Relaxed structures from a DFT study of W on Nb's site at the 1/2⟨111⟩ edge dislocation in Nb (Im-3m)

They can include metastable forms and reference structures, such as a clean host or a free molecule. Learned potentials proposed many of the starting structures, and made any amorphous part.

The defect in the perfect supercell (Nb215W), relaxed in PBEsol with the first 40 atoms held:
216
Lattice="22.6749 0 0 11.3375 20.8283 4.0084 0 0 8.0168" pbc="T T T"
Nb 14.172 0 0
Nb 15.117 0 2.672
Nb 15.117 9.257 2.672
Nb 9.448 13.886 2.672
Nb 12.282 13.886 2.672
Nb 15.117 13.886 2.672
Nb 17.951 13.886 2.672
Nb 14.172 2.314 4.008
Nb 14.172 6.943 4.008
Nb 14.172 11.571 4.008
Nb 22.675 16.2 4.008
Nb 25.509 16.2 4.008
Nb 28.344 16.2 4.008
Nb 13.227 0 5.345
Nb 13.227 9.257 5.345
Nb 10.393 13.886 5.345
Nb 13.227 13.886 5.345
Nb 16.061 13.886 5.345
Nb 18.896 13.886 5.345
Nb 24.565 18.514 5.345
Nb 27.399 18.514 5.345
Nb 12.282 11.571 6.681
Nb 15.117 11.571 6.681
Nb 20.785 16.2 6.681
Nb 23.62 16.2 6.681
Nb 26.454 16.2 6.681
Nb 29.288 16.2 6.681
Nb 14.172 9.257 8.017
Nb 11.338 13.886 8.017
Nb 14.172 13.886 8.017
Nb 17.006 13.886 8.017
Nb 25.509 18.514 8.017
Nb 13.227 11.571 9.353
Nb 16.061 11.571 9.353
Nb 21.73 16.2 9.353
Nb 24.565 16.2 9.353
Nb 27.399 16.2 9.353
Nb 30.233 16.2 9.353
Nb 23.62 18.514 10.689
Nb 26.454 18.514 10.689
Nb 8.499 0.004 0.001
Nb 11.336 0.001 0
Nb 17.008 0.001 0
Nb 1.899 2.344 1.319
Nb 4.718 2.321 1.339
Nb 7.552 2.318 1.337
Nb 10.39 2.316 1.338
Nb 13.227 2.314 1.336
Nb 16.063 2.314 1.335
Nb 18.898 2.317 1.333
Nb 21.734 2.317 1.332
Nb 4.718 6.936 1.337
Nb 7.553 6.939 1.337
Nb 10.389 6.941 1.338
Nb 13.226 6.943 1.336
Nb 3.766 4.629 2.649
Nb 0.946 0.006 2.672
Nb 3.777 0.008 2.671
Nb 6.612 0.002 2.675
Nb 9.447 0.002 2.673
Nb 12.281 0.001 2.673
Nb 17.954 0.002 2.671
Nb 20.789 0.001 2.671
Nb 6.61 4.629 2.674
Nb 9.446 4.628 2.673
Nb 12.281 4.629 2.674
Nb 15.117 4.629 2.671
Nb 17.955 4.629 2.67
Nb 20.793 4.629 2.664
Nb 23.623 4.628 2.666
Nb 26.453 9.25 2.671
Nb 6.612 9.255 2.673
Nb 9.447 9.256 2.673
Nb 12.281 9.256 2.673
Nb 17.953 9.256 2.671
Nb 20.789 9.256 2.67
Nb 23.622 9.252 2.672
Nb 20.785 13.886 2.672
Nb 23.62 13.884 2.673
Nb 26.453 13.884 2.671
Nb 29.287 13.884 2.671
Nb 2.834 2.319 4.007
Nb 5.662 2.32 4.013
Nb 8.497 2.317 4.01
Nb 11.336 2.315 4.01
Nb 17.008 2.315 4.006
Nb 19.846 2.317 4.006
Nb 22.681 2.32 4.004
Nb 5.663 6.938 4.011
Nb 8.497 6.941 4.011
Nb 11.336 6.942 4.01
Nb 17.008 6.942 4.006
Nb 19.847 6.941 4.006
Nb 22.681 6.938 4.004
Nb 25.509 6.939 4.008
Nb 8.502 11.57 4.008
Nb 11.337 11.571 4.009
Nb 17.007 11.571 4.008
Nb 19.841 11.571 4.008
Nb 22.675 11.57 4.008
Nb 25.509 11.567 4.008
Nb 28.343 11.57 4.008
Nb 11.338 16.201 4.009
Nb 14.172 16.203 4.008
Nb 17.006 16.202 4.008
Nb 19.84 16.201 4.009
Nb 31.179 16.201 4.009
Nb 1.891 0.007 5.345
Nb 4.722 0.007 5.344
Nb 7.555 0.002 5.346
Nb 10.39 0.002 5.345
Nb 16.063 0.001 5.344
Nb 18.897 0.001 5.343
Nb 21.732 0.001 5.343
Nb 4.719 4.629 5.349
Nb 10.389 4.629 5.347
Nb 13.227 4.629 5.345
Nb 16.063 4.628 5.342
Nb 18.897 4.629 5.343
Nb 21.733 4.629 5.341
Nb 24.566 9.25 5.345
Nb 7.555 9.256 5.345
Nb 10.39 9.255 5.345
Nb 16.063 9.256 5.344
Nb 18.897 9.256 5.343
Nb 21.731 9.256 5.342
Nb 27.397 9.252 5.343
Nb 7.558 13.886 5.344
Nb 21.731 13.885 5.345
Nb 24.565 13.884 5.345
Nb 27.398 13.884 5.344
Nb 10.394 18.517 5.345
Nb 13.227 18.519 5.345
Nb 16.06 18.52 5.344
Nb 18.895 18.515 5.344
Nb 21.729 18.515 5.344
Nb 30.234 18.515 5.345
Nb 7.55 4.629 5.352
Nb 24.576 4.628 5.366
Nb 3.767 2.344 6.696
Nb 6.609 2.317 6.684
Nb 9.445 2.317 6.683
Nb 12.282 2.314 6.681
Nb 15.117 2.314 6.68
Nb 17.954 2.315 6.678
Nb 20.79 2.318 6.679
Nb 23.624 2.321 6.678
Nb 3.768 6.913 6.696
Nb 6.609 6.94 6.683
Nb 9.446 6.94 6.683
Nb 12.281 6.943 6.681
Nb 15.117 6.943 6.68
Nb 17.954 6.942 6.678
Nb 20.791 6.94 6.679
Nb 23.625 6.936 6.678
Nb 6.612 11.568 6.679
Nb 9.447 11.57 6.681
Nb 17.952 11.57 6.681
Nb 20.786 11.571 6.681
Nb 23.622 11.566 6.681
Nb 26.454 11.567 6.679
Nb 9.448 16.2 6.681
Nb 12.283 16.202 6.681
Nb 15.116 16.202 6.68
Nb 17.95 16.201 6.68
Nb 0.004 0.006 8.016
Nb 2.834 0.007 8.016
Nb 5.663 0.007 8.017
Nb 19.845 0.004 8.015
W 2.833 4.628 8.016
Nb 5.632 4.628 8.02
Nb 8.499 4.628 8.02
Nb 11.337 4.628 8.018
Nb 14.172 4.628 8.017
Nb 17.007 4.628 8.015
Nb 19.844 4.629 8.013
Nb 22.71 4.629 8.012
Nb 5.664 9.25 8.016
Nb 8.499 9.253 8.018
Nb 11.336 9.256 8.017
Nb 17.008 9.256 8.017
Nb 19.844 9.254 8.015
Nb 22.68 9.25 8.017
Nb 25.509 9.251 8.016
Nb 8.502 13.885 8.016
Nb 19.841 13.885 8.016
Nb 22.676 13.884 8.017
Nb 25.509 13.883 8.017
Nb 28.343 13.884 8.016
Nb 11.338 18.515 8.017
Nb 14.172 18.519 8.016
Nb 17.006 18.516 8.017
Nb 19.839 18.516 8.017
Nb 22.674 18.514 8.017
Nb 28.344 18.515 8.017
Nb 31.179 18.515 8.017
Nb 21.734 6.941 9.349
Nb 24.575 6.913 9.336
Nb 16.062 6.943 9.352
Nb 18.898 6.94 9.35
Nb 7.558 11.57 9.352
Nb 10.391 11.57 9.353
Nb 18.897 11.571 9.353
Nb 21.733 11.568 9.353
Nb 24.564 11.567 9.354
Nb 27.398 11.566 9.352
Nb 10.394 16.201 9.353
Nb 13.228 16.201 9.354
Nb 16.061 16.202 9.352
Nb 18.895 16.2 9.353
Nb 12.284 18.519 10.689
Nb 15.117 18.519 10.688
Nb 17.949 18.518 10.688
Nb 20.784 18.515 10.689
Nb 29.29 18.515 10.689
Nb 32.123 18.515 10.69
